DFT results

crystal	space group	theory	remark	mixing energy relative to GaAl and InAl in the Pm structure [meV atom⁻¹]
ordered In0.375Ga0.125Al0.5	Pm	DFT-r2SCAN	doubtful: the cell and its end members may not have kept one structure	9.350
ordered In0.125Ga0.375Al0.5	Pm	PET-OMat-S (machine-learned potential)	doubtful: the cell and its end members may not have kept one structure	19.2